{"compound": "underdense amorphous InGaZnO₄ of density 4.75 g/cm³", "system": "O atom (bonded to 2 In and 1 Ga at 1.91 to 2.14 Å), pristine, quenched model 2", "method": "HSE06 on r²SCAN geometries", "remark": "such values missed their lab check; a learned potential made the glass", "¹⁷O C_Q [MHz]": 4.29}